First-principles data

HSE06+D3(BJ) run on Nb2SSeTe2 in No. 156, P3m1-type order, 4% pairs of dissimilar atoms (remark: doubtful: it includes the strain energy of another functional's geometry) finished: E_rel (reference: P3m1 ordering, 8% unlike pairs) = 8.153 meV atom⁻¹